Formula	Space group	System	Functional	Result
NbOF$_2$	No. 123	-	PBEsol	bulk modulus 144 GPa
U$_2$OsC$_2$	No. 139	ε$_{biax}$ = +1.2% in the (001) plane	PBEsol	calculated band gap 0.0 eV